[TASK on r2SCAN geometries] In2O3 (Ia-3) with Se on 3.12% of the In sites (9.5×10²⁰ cm⁻³), periodic array of neutral dopants, site beside 6 O, at the undoped r2SCAN lattice, site symmetry 1, no spin-orbit coupling (remark: not checked against measurements; another form is close in energy, and other methods may prefer it): calculated mean energy of the second-lowest impurity band in the gap (above the valence band edge) = 0.52 eV, calculated bottom of the second-lowest impurity band in the gap (above the valence band edge) = 0.42 eV, calculated top of the second-lowest impurity band in the gap (above the valence band edge) = 0.55 eV, filling of the second-lowest impurity band in the gap = 100 %, share on Se of the second-lowest impurity band in the gap = 15 %, share on Se's neighbors of the second-lowest impurity band in the gap = 66 %
[HSE06 on r2SCAN geometries] MgZnO2 (Pmc21) with Ge replacing 12.5% of the Zn atoms, i.e. 2.6×10²¹ Ge atoms per cm³, ordered alloy, periodic neutral dopants, undoped r2SCAN lattice parameters, site sym. m, w/o SOC (remark: not checked against measurements; the host is distorted throughout the cell; another form is close in energy, and other methods may prefer it): calculated mean energy of the second-lowest impurity band in the gap (above the valence band edge) = 1.85 eV, calculated bottom of the second-lowest impurity band in the gap (above the valence band edge) = 1.48 eV, calculated top of the second-lowest impurity band in the gap (above the valence band edge) = 1.95 eV, filling of the second-lowest impurity band in the gap = 100 %, share on Ge of the second-lowest impurity band in the gap = 32 %, share on Ge's neighbors of the second-lowest impurity band in the gap = 49 %
[r²SCAN] In2O3 (Ia-3) with I on 4.17% of the O sites (1.9×10²¹ cm⁻³), periodic array of neutral dopants, at the undoped r2SCAN lattice, no spin-orbit coupling (remark: not checked against measurements): calculated mean energy of the second-lowest impurity band in the gap (above the valence band edge) = 0.60 eV, calculated bottom of the second-lowest impurity band in the gap (above the valence band edge) = 0.55 eV, calculated top of the second-lowest impurity band in the gap (above the valence band edge) = 0.65 eV, filling of the second-lowest impurity band in the gap = 100 %, share on I of the second-lowest impurity band in the gap = 25 %, share on I's neighbors of the second-lowest impurity band in the gap = 4 %